{"formula": "Mo2BP", "sg": "P63/mmc, #194", "xc": "r²SCAN", "resistivity from phonons at 300 K (in the basal plane) [μΩ cm]": 48.33, "resistivity from phonons at 300 K (along c) [μΩ cm]": 26.71, "electron-phonon coupling constant λ": 1.223, "electrons' mean free path at 300 K [nm]": 2.385}
{"formula": "LaAu4Ag2", "sg": "I4/mmm", "xc": "r²SCAN", "resistivity from phonons at 300 K (in the basal plane) [μΩ cm]": 25.90, "resistivity from phonons at 300 K (along c) [μΩ cm]": 27.83, "electron-phonon coupling constant λ": 0.448, "electrons' mean free path at 300 K [nm]": 6.455}
{"formula": "BaPt2Ga2", "sg": "I4/mmm, #139", "case": "on the lattice of BaAu2Ga2", "xc": "GGA-PBEsol", "resistivity from phonons at 300 K (in the basal plane) [μΩ cm]": 24.73, "resistivity from phonons at 300 K (along c) [μΩ cm]": 72.70, "electron-phonon coupling constant λ": 0.699, "electrons' mean free path at 300 K [nm]": 4.129}
{"formula": "MgSc2Hf", "sg": "P4/mmm, #123", "xc": "r²SCAN", "resistivity from phonons at 300 K (in the basal plane) [μΩ cm]": 44.05, "resistivity from phonons at 300 K (along c) [μΩ cm]": 118.6, "electron-phonon coupling constant λ": 0.533, "electrons' mean free path at 300 K [nm]": 5.629}
{"formula": "Zr2Al", "sg": "I4/mmm", "xc": "r²SCAN", "resistivity from phonons at 300 K (in the basal plane) [μΩ cm]": 28.11, "resistivity from phonons at 300 K (along c) [μΩ cm]": 44.13, "electron-phonon coupling constant λ": 0.578, "electrons' mean free path at 300 K [nm]": 4.082, "expt.": "Zr2Al (phase not stated): resistivity = 80 μΩ cm (293 K)"}
{"formula": "SrPtCu", "sg": "P-6m2, #187", "case": "on the lattice of SrPtZn", "xc": "r²SCAN", "resistivity from phonons at 300 K (in the basal plane) [μΩ cm]": 6.010, "resistivity from phonons at 300 K (along c) [μΩ cm]": 18.33, "electron-phonon coupling constant λ": 0.140, "electrons' mean free path at 300 K [nm]": 22.97}
{"formula": "Hf3Ru2Cu", "sg": "P4/mmm, #123", "xc": "r²SCAN", "remark": "doubtful", "resistivity from phonons at 300 K (in the basal plane) [μΩ cm]": 25.43, "electron-phonon coupling constant λ": 0.684}
{"formula": "Ti5Ru3", "sg": "P4/mmm, #123", "xc": "r²SCAN", "resistivity from phonons at 300 K (in the basal plane) [μΩ cm]": 14.62, "resistivity from phonons at 300 K (along c) [μΩ cm]": 74.25, "electron-phonon coupling constant λ": 0.310, "electrons' mean free path at 300 K [nm]": 7.650}
{"formula": "Pt2Al3", "sg": "P-3m1, #164", "xc": "r²SCAN", "resistivity from phonons at 300 K (in the basal plane) [μΩ cm]": 5.110, "resistivity from phonons at 300 K (along c) [μΩ cm]": 9.370, "electron-phonon coupling constant λ": 0.173, "electrons' mean free path at 300 K [nm]": 30.62}
{"formula": "CaScCu2Ga2", "sg": "P-3m1, #164", "xc": "r²SCAN", "resistivity from phonons at 300 K (in the basal plane) [μΩ cm]": 15.67, "resistivity from phonons at 300 K (along c) [μΩ cm]": 22.64, "electron-phonon coupling constant λ": 0.282, "electrons' mean free path at 300 K [nm]": 9.800}
{"formula": "MoAu3", "sg": "P63/mmc, #194", "case": "on the lattice of MoIr3", "xc": "r²SCAN", "resistivity from phonons at 300 K (in the basal plane) [μΩ cm]": 34.38, "resistivity from phonons at 300 K (along c) [μΩ cm]": 46.21, "electron-phonon coupling constant λ": 0.389, "electrons' mean free path at 300 K [nm]": 3.958}
{"formula": "LaNi2Si", "sg": "R-3m, #166", "xc": "r²SCAN", "resistivity from phonons at 300 K (in the basal plane) [μΩ cm]": 12.14, "resistivity from phonons at 300 K (along c) [μΩ cm]": 47.32, "electron-phonon coupling constant λ": 0.354, "electrons' mean free path at 300 K [nm]": 7.734}
{"formula": "CaF2-type CoSi2", "case": "-3% uniaxial strain along [111]", "xc": "GGA-PBEsol", "resistivity from phonons at 300 K (in the basal plane) [μΩ cm]": 9.402, "resistivity from phonons at 300 K (along c) [μΩ cm]": 9.234, "electron-phonon coupling constant λ": 0.395, "electrons' mean free path at 300 K [nm]": 10.49, "expt.": "unstrained CoSi2 (Fm-3m): resistivity = 15 μΩ cm (single crystal, 298 K, high residual resistivity from defects); unstrained CoSi2 (fluorite, Fm-3m): resistivity = 15 μΩ cm (298 K, approximate)"}
{"formula": "SrMgPdGe2", "sg": "I-4m2, #119", "xc": "r²SCAN", "resistivity from phonons at 300 K (in the basal plane) [μΩ cm]": 16.23, "resistivity from phonons at 300 K (along c) [μΩ cm]": 18.96, "electron-phonon coupling constant λ": 0.266, "electrons' mean free path at 300 K [nm]": 12.06}
{"formula": "Hf2TaV3N6", "sg": "R32", "case": "on the lattice of Hf2TaNb3N6", "xc": "r²SCAN", "remark": "doubtful", "resistivity from phonons at 300 K (in the basal plane) [μΩ cm]": 191.3, "resistivity from phonons at 300 K (along c) [μΩ cm]": 127.8, "electron-phonon coupling constant λ": 0.896, "electrons' mean free path at 300 K [nm]": 1.321}
{"formula": "TaTi4C5", "sg": "I4/m, #87", "xc": "r²SCAN", "resistivity from phonons at 300 K (in the basal plane) [μΩ cm]": 13.81, "resistivity from phonons at 300 K (along c) [μΩ cm]": 14.24, "electron-phonon coupling constant λ": 0.344, "electrons' mean free path at 300 K [nm]": 10.81}